Calculated properties

MgIr3B2 (P6/mmm), 193Ir Mössbauer spectrum
functional: r²SCAN
quadrupolar splitting for Ir: 1.98 mm/s
Vzz at the Ir nucleus: 12.6 ×10²¹ V/m²
EFG asymmetry parameter η at the Ir site: 0.39

U2CrBa3S9 (P-3m1, trigonal)
functional: HSE
theoretical bandgap energy: 1.0 eV

Bi2GeO5 (C2/c, monoclinic), positive charge carriers (holes)
functional: HSE06+SOC
remark: The holes are so heavy that they may hop rather than move in bands, which the calculation assumes
max. power factor/τ (T = 300 K): 12 ×10¹⁰ W/(m K² s)
max. power factor/τ (T = 600 K): 14 ×10¹⁰ W/(m K² s)
max. power factor/τ (T = 900 K): 15 ×10¹⁰ W/(m K² s)

Sr2Ba3As3 (P63/mcm, hexagonal)
functional: r2SCAN+rVV10
energy above the ground-state hull: 17 meV per atom
cohesive energy (E_coh): 3.74 eV atom⁻¹

tetragonal lead titanium oxide, neutral Ti-site vacancy (V_{Ti}), Ti-rich
functional: r²SCAN
formation energy before relaxation: 16.36 eV

OsC6N4H8Cl4 (P-1, triclinic)
functional: r2SCAN+rVV10
Vzz at the Os nucleus: 48.6 ×10²¹ V/m²
EFG asymmetry parameter η at the Os site: 0.74
abs(CQ) for Os: 1010 MHz
position of the highest-frequency peak in the osmium NQR spectrum: 550 MHz

IrPdAgF6 (P42nm, tetragonal), 193Ir Mössbauer resonance
functional: r²SCAN
quadrupolar splitting for Ir: 1.57 mm/s
Vzz at the Ir nucleus: 10.1 ×10²¹ V/m²
EFG asymmetry parameter η at the Ir site: 0.20

Ni2Co3Fe3 (Immm, orthorhombic)
functional: r2SCAN+SOC
magnetocrystalline anisotropy coefficient: 0.088 MJ/m³
magnetocrystalline energy: 0.0061 meV per magnetic atom
μ₀H_K: 0.11 T
magnetic hardness parameter κ: 0.16
theoretical limit of the magnetic energy product (BH)_max: 166 kJ/m³

SnPtCe (Pnma, orthorhombic)
functional: r²SCAN
colour coordinate b*: 5
CIELAB chroma: 5

Ca2Au2In3 (C2/m)
functional: r²SCAN
abs(CQ) for Au: 91.1 MHz
position of the highest-frequency peak in the gold NQR spectrum: 52.4 MHz

2H-SnS2 (P-3m1), N on S's site, in the growth that favours it most
functional: r2SCAN+rVV10 with HSE06 band edges
formation energy with the Fermi level at midgap: 3.20 eV

GaSr2 (C2/m, monoclinic)
functional: r²SCAN
worst-axis resistivity scaling figure of merit ρ0 × λ: 82.3 ×10⁻¹⁶ Ω m²